Simulation summary

compound & space group & functional & result \\
\hline
Pt2PdNi6Ca3 & R-3m & r2SCAN & saturation magnetisation μ_0M_s 0.19 T; spin polarization P at the Fermi energy -50 % \\
RbO2 & Immm & r2SCAN & saturation magnetisation μ_0M_s 0.20 T \\
Cd2RbF6 & P-31m & r2SCAN & saturation magnetisation μ_0M_s 0.067 T; spin polarization P at the Fermi energy -100 % \\
FeMo4Zr9 & P63/mmc & r2SCAN & saturation magnetisation μ_0M_s 0.046 T; spin polarization P at the Fermi energy -6 % \\
Fe2GdGe2 & I4/mmm & r2SCAN & saturation magnetisation μ_0M_s 1.71 T; spin polarization P at the Fermi energy -5 % \\
Pt3Pd4Ni2 & C2/m & r2SCAN & saturation magnetisation μ_0M_s 0.39 T; spin polarization P at the Fermi energy -32 % \\
AmTa4O11 & P6322 & r2SCAN & saturation magnetisation μ_0M_s 0.39 T; spin polarization P at the Fermi energy 61 % \\
Ba4AuS3 & Pmmm & r²SCAN+rVV10 & saturation magnetisation μ_0M_s 0.015 T; spin polarization P at the Fermi energy 14 % \\